[hybrid DFT (HSE06)] hafnium oxide (Pca2_1), Si-on-Hf substitution complexed with a Si-on-Hf substitution, charge -1, spin 1/2, about C1 symmetry, nucleus: O with 1 Si at 1.65 Å and 2 Hf at 2.19 to 2.21 Å, 1.65 Å from the atom with the most spin (remark: this charge is never the stable one; the electron may be partly the host's own): p-orbital spin population in the atom's PAW sphere = 0.053 electrons
[HSE06 on r2SCAN geometries] Si(111), with one H on each top Si atom, then modified (added HF: 5.2 per nm²), recoil ejection of F from the surface, kick along the outward normal to the F atom, which has 1 F-Si bond to the surface and is outermost, 1.15 nm² cell at 0 K (remark: the same calculation in r2SCAN missed its lab check on differences between elements' cohesive energies): unrelaxed removal energy of neutral F (all atoms fixed) = 6.63 eV
[DFT (r2SCAN)] amorphous indium zinc oxide with an atomic In:Zn ratio of 1:1, In atom (bonded to 6 O; 2.70 Å from the defect) at interstitial H (charge +1; as a hydroxyl; nearest metals In at 2.4 Å, Zn at 2.4 Å, In at 2.7 Å, Zn at 2.7 Å and In at 2.7 Å) (remark: not checked against measurements; a learned potential made the glass; without the cell's charged background, about 0.2 eV higher per unit of positive charge; with the core hole its sign may differ): ΔEB(In 1s, initial state) with respect to the pristine-film In average = -0.12 eV, initial-state indium 1s core-electron binding energy minus that of the same atom without the defect = 0.26 eV
[DFT (r2SCAN)] Re (P63/mmc), free-standing 0.65 nm diameter [0001] nanowire, 10 atoms per repeat, 300 K, current along the wire (remark: not checked against measurements): ballistic Landauer conductance at μ − EF = -0.2 eV = 6.32 G₀, ballistic Landauer conductance at μ − EF = -0.1 eV = 5.94 G₀, ballistic Landauer conductance at μ − EF = +0.1 eV = 6.01 G₀, ballistic Landauer conductance at μ − EF = +0.2 eV = 6.04 G₀